Calculated properties

ScTaCo2Bi2 (space group Pmn2_1), (100) surface, 6.4 Å slab by r²SCAN => E_surf 1.58 J m⁻²
CrTiSiN (space group R3m), (11-20) surface, 7.2 Å slab by r²SCAN => E_surf 1.71 J m⁻²
V2Ru2Ga (space group Cmcm), (110) surface, 11.9 Å slab by r2SCAN+SOC (remark: doubtful: it includes the strain energy of another functional's geometry) => E_surf 2.86 J m⁻²
ZrPtCuAl (space group F-43m), (110) surface, 8.9 Å slab by PBEsol => E_surf 1.79 J m⁻²
SrNi4Sn2 (space group I4/mcm), (101) surface, 10.9 Å slab by HSE06 (remark: doubtful: it includes the strain energy of another functional's geometry) => E_surf 1.20 J m⁻²
Zr2InAl (space group Pmmm), (110) surface, 10.0 Å slab by HSE03 (remark: doubtful: it includes the strain energy of another functional's geometry) => E_surf 1.49 J m⁻²
Ca3Pd2As4 (space group C2/m), (001) surface, 16.1 Å slab by MACE-MPA-0 (machine-learned potential) => E_surf 0.55 J m⁻²
Rb2CaSn2Se4 (space group C2/m), (010) surface, 8.3 Å slab by HSE06 => E_surf 0.25 J m⁻²
Nb2PtAl3 (space group P6_3/mmc), (10-10) surface, 9.0 Å slab by HSE06 (remark: doubtful: it includes the strain energy of another functional's geometry) => E_surf 2.10 J m⁻²
CdHgO2 (space group R-3m), (11-20) surface, 3.5 Å slab by LDA => E_surf 0.68 J m⁻²
PtCu2 (space group P-3m1), (10-10) surface, 4.6 Å slab by PBEsol => E_surf 1.99 J m⁻²
BaSr2Zn (space group P4/mmm), (110) surface, 11.2 Å film by PBEsol => E_surf 0.44 J m⁻²